{"formula": "Chevrel-phase YbMo6S8", "xc": "r2SCAN", "magnetic moment [μB per atom]": 0.04}
{"formula": "triclinic Mn(C3H6O)2(SCN)2", "sg": "P-1", "xc": "r2SCAN+rVV10", "magnetic moment [μB per atom]": 0.00}
{"formula": "rhombohedral Pb3EuCl8 (lead europium chloride)", "sg": "R-3m", "xc": "r2SCAN+rVV10", "magnetic moment [μB per atom]": 0.58}
{"formula": "LiGdCu2F8", "sg": "I422", "xc": "r2SCAN+U", "magnetic moment [μB per atom]": 0.42}
{"formula": "orthorhombic Ni3Au5 intermetallic", "sg": "Cmmm", "xc": "r2SCAN", "magnetic moment [μB per atom]": 0.00}
{"formula": "orthorhombic TaMnB (tantalum manganese boride)", "sg": "Pmma", "xc": "r2SCAN", "magnetic moment [μB per atom]": 0.10}
{"formula": "tetragonal BaCoF4 (barium cobalt fluoride)", "sg": "I4/mcm", "xc": "r2SCAN+U", "magnetic moment [μB per atom]": 0.50}
{"formula": "triclinic HgZn2PuO6 (mercury zinc plutonium oxide)", "sg": "P1", "xc": "r2SCAN", "magnetic moment [μB per atom]": 0.20}
{"formula": "monoclinic Cs5FeO4 (cesium iron oxide)", "sg": "P21/c", "xc": "r2SCAN+U+rVV10", "magnetic moment [μB per atom]": 0.25}
{"formula": "monoclinic CsRbNpS3 (cesium rubidium neptunium sulfide)", "sg": "C2/c", "xc": "r2SCAN+rVV10", "magnetic moment [μB per atom]": 0.50}
{"formula": "orthorhombic V2NiPt6 intermetallic", "sg": "Fmmm", "xc": "r2SCAN", "magnetic moment [μB per atom]": 0.34}
{"formula": "monoclinic Li3Mn2ScSe6 (lithium manganese scandium selenide)", "sg": "C2/m", "xc": "r2SCAN", "magnetic moment [μB per atom]": 0.67}
{"formula": "monoclinic KSr2NpBr8 (potassium strontium neptunium bromide)", "sg": "P2/m", "xc": "r2SCAN+rVV10", "magnetic moment [μB per atom]": 0.33}
{"formula": "monoclinic CuCo3(PO4)4", "sg": "Pm", "xc": "r2SCAN+U", "magnetic moment [μB per atom]": 0.00}
{"formula": "monoclinic Eu(OH)2·H2O", "sg": "P21/m", "xc": "r2SCAN", "magnetic moment [μB per atom]": 0.88}
{"formula": "Ru2CrSn", "sg": "Fm-3m", "xc": "r2SCAN", "magnetic moment [μB per atom]": 0.00}